Calculated properties

formula	space group	case	method	remark	energy of the lowest plasmon for the best-conducting or the mean polarisation [eV]
FeB-type TiSi	Pnma	wavelength: 633, thickness: 10	r2SCAN, for the best-conducting or the mean polarisation	above a zero of ε1 at 0.28 eV that is too damped to count	18.93